DFT results

Within r²SCAN, BaZrN2 [R-3m] is found to have a ρ_calc of 6.691 g/cm^3, a mean nearest-neighbour (NN) spacing of 2.418 angstrom, an a-axis lattice constant of 3.415 angstrom, a lattice parameter c of 18.91 angstrom and a mean Ba-site bond distance (CN = 6) of 2.797 angstrom.